Calculated properties

We ran PET-OMat-S (machine-learned potential) on CaCs2Cl2I2 in I4/mmm, No. 139 and found that its elastic modulus C44 is 2.87 GPa, its isotropic Poisson ratio (VRH) is 0.290, its speed of sound (longitudinal, polycrystalline) is 2.471 km s⁻¹, its polycrystalline shear wave velocity is 1.343 km s⁻¹ and its Debye temperature from elastic constants is 127.6 K.
When BeNaP in P-6m2, No. 187 is calculated with MACE-MPA-0 (machine-learned potential), the elastic modulus C44 is 25.44 GPa and the isotropic Poisson ratio (VRH) is 0.226.
When Al2ZnSe2S2 in P-42m, No. 111 is calculated with SevenNet-l3i5 (machine-learned potential), the elastic modulus C44 is 33.01 GPa, the maximum zone-centre vibrational frequency of the computational cell is 443.5 cm⁻¹, the isotropic Poisson ratio (VRH) is 0.267, the speed of sound (longitudinal, polycrystalline) is 4.812 km s⁻¹, the polycrystalline shear wave velocity is 2.713 km s⁻¹ and the Debye temperature from elastic constants is 316.8 K.
We ran EAM (force field) on FePd2Au in P4/mmm and found that its elastic modulus C44 is 70.62 GPa, its isotropic Poisson ratio (VRH) is 0.382, its speed of sound (longitudinal, polycrystalline) is 4.179 km s⁻¹, its polycrystalline shear wave velocity is 1.827 km s⁻¹ and its Debye temperature from elastic constants is 251.8 K.
We ran PET-OMat-S (machine-learned potential) on In2AgNi2 in P3m1, No. 156 and found that its elastic modulus C44 is 30.71 GPa, its isotropic Poisson ratio (VRH) is 0.352, its speed of sound (longitudinal, polycrystalline) is 3.975 km s⁻¹, its polycrystalline shear wave velocity is 1.900 km s⁻¹ and its Debye temperature from elastic constants is 244.9 K.
When CuCo5Ti4 in P4/mmm, No. 123 is calculated with EAM (force field) (remark: doubtful: it relaxed to a cell whose proportions differ from the given one's by over 8%), the elastic modulus C44 is 91.34 GPa and the isotropic Poisson ratio (VRH) is 0.384.
We ran PET-OMat-S (machine-learned potential) on Pt7Ag6 in R-3m and found that its elastic modulus C44 is 15.99 GPa, its isotropic Poisson ratio (VRH) is 0.393, its speed of sound (longitudinal, polycrystalline) is 3.546 km s⁻¹, its polycrystalline shear wave velocity is 1.489 km s⁻¹ and its Debye temperature from elastic constants is 193.2 K.
We ran GGA-PBEsol on RhLaBa2 in P4/nmm, No. 129 and found that its elastic modulus C44 is 9.49 GPa, its isotropic Poisson ratio (VRH) is 0.254, its speed of sound (longitudinal, polycrystalline) is 2.561 km s⁻¹, its polycrystalline shear wave velocity is 1.470 km s⁻¹ and its Debye temperature from elastic constants is 142.5 K.
We ran PET-OMat-S (machine-learned potential) on Ti2PtNi2 in P4/mbm and found that its elastic modulus C44 is 77.90 GPa, its isotropic Poisson ratio (VRH) is 0.323, its speed of sound (longitudinal, polycrystalline) is 5.307 km s⁻¹, its polycrystalline shear wave velocity is 2.717 km s⁻¹ and its Debye temperature from elastic constants is 379.0 K.
When AgBS2 in I-42d, No. 122 is calculated with r²SCAN, the elastic modulus C44 is 17.14 GPa, the isotropic Poisson ratio (VRH) is 0.385, the speed of sound (longitudinal, polycrystalline) is 5.302 km s⁻¹, the polycrystalline shear wave velocity is 2.297 km s⁻¹ and the Debye temperature from elastic constants is 305.9 K.
When RhAu8 in I4/mmm is calculated with PET-OMat-S (machine-learned potential), the elastic modulus C44 is 28.29 GPa, the isotropic Poisson ratio (VRH) is 0.443, the speed of sound (longitudinal, polycrystalline) is 3.082 km s⁻¹, the polycrystalline shear wave velocity is 0.988 km s⁻¹ and the Debye temperature from elastic constants is 129.1 K.
We ran PET-OMAD-S (machine-learned potential) on BaLi2As2 in I4/mmm, No. 139 and found that its elastic modulus C44 is 35.79 GPa, its isotropic Poisson ratio (VRH) is 0.178, its speed of sound (longitudinal, polycrystalline) is 4.102 km s⁻¹, its polycrystalline shear wave velocity is 2.567 km s⁻¹ and its Debye temperature from elastic constants is 303.2 K.